pyrochlore yttrium digermanate (Fd-3m) (temperature: 300) was studied in DFT-r2SCAN, where its phonon thermal conductivity along the c axis at room temperature from r2SCAN Boltzmann transport calculations equals 7.69 W/(m·K).

Within DFT-r2SCAN, Cu2V6O15 (P-1) (remark: the magnetic order is undecided) is found to have a maximum local moment m_max of 0.40 μ_B, a saturation magnetic polarisation Js of 0.03 T, an absolute spin polarisation at the Fermi level of 17 % and a magnetic energy difference ΔE = E_other − EFM (lowest-energy other order) of -3 meV per magnetic atom.

Within r²SCAN with independent particles and HSE06's gap, at 589 nm, LiZnGeTaN4 (I-4) (gap: HSE06, wavelength: 589, thickness: 500) is found to have a refractive index n at 589 nm (below the direct band gap) of 2.41 and a birefringence Δn at 589 nm for a photon energy below the direct gap of 0.135.

aluminum(III) oxide (P-3m1) was studied in r²SCAN, Reuss's bound at 300 K, where its r2SCAN Reuss-averaged bulk modulus at room temperature equals 176.8 GPa. When Al2O3 (phase not stated) is measured, the bulk modulus is 250 GPa (298 K, adiabatic).

ZrSe2 (R-3m) was studied in r²SCAN+rVV10, where its ΔHf equals -1.56 eV atom⁻¹.

Within DFT-HSE06, TmHO (P-43m) (remark: 4f levels left out) is found to have a calculated energy gap of 4.15 eV.

Within DFT-r2SCAN, Zr3TiO8 (P1) is found to have a D_calc of 5.43 g/cm³, a formation energy with respect to competing phases of 22 meV per atom and a cohesive energy per atom of 7.32 eV atom⁻¹.

Within DFT-HSE06, zircon-type gadolinium orthovanadate (remark: the magnetic order is undecided) is found to have a magnetic moment of 0.00 μB per atom.